Simulation summary

Q: What does PBEsol give for the band of the C-C stretch of CH3 bonded to C (mixed with the C-C stretch of CH2 bonded to C and Si; one mode per cell) at the reacting site after the step O-H* + Si(nPr)(OMe)3 → O-Si(nPr)(OMe)2* + MeOH on (101) surface of α-cristobalite SiO<sub>2</sub> with 4.9 Q³ silanols/nm² (A<sub>cell</sub> = 1.6 nm²) (remark: the product may have lower forms)?
A: The mean length of the stretching bonds is 1.519 Å.

Q: What does r2SCAN+rVV10 give for the band of the Si-H stretch of SiH bonded to three Si (one mode per cell) at the reacting site after the step AsH3(g) → AsH2* + H* (at an adatom and the nearest rest atom (bare Si and bare Si)) on clean Si(111)-2×2 with adatoms (1.5 nm² cell) (remark: the product may have lower forms)?
A: The mean length of the stretching bonds is 1.494 Å and the Cartesian force constant between the bond's two atoms (along the bond) is 15.9 eV/Å².

Task: estimate the r2SCAN+rVV10 result for the band of the O-H stretch of OH bonded to Si (one mode per cell) at the reacting site after the step O-H* + HfCl4 → O-HfCl3* + HCl on OH/NH-terminated β-Si<sub>3</sub>N<sub>4</sub>(0001) (6.0 OH nm⁻², 6.0 NH nm⁻²) (A<sub>cell</sub> = 1.5 nm²) (remark: the product may have lower forms).
Answer: mean length of the stretching bonds 0.962 Å and Cartesian force constant between the bond's two atoms (along the bond) 49.6 eV/Å²

Q: What does PBEsol give for the band of the O-H stretch of OH bonded to Ga (one mode per cell) at the reacting site after the step O-MoO2Cl* + H2O → O-MoO2(OH)* + HCl (earlier: MoO2Cl2 binds at O-H and loses Cl as HCl) on amorphous InGaZnO4 with 6.9 OH per nm² (1.2 nm² cell) (remark: one small patch, and a learned potential made the glass; the product may have lower forms)?
A: The mean length of the stretching bonds is 0.972 Å.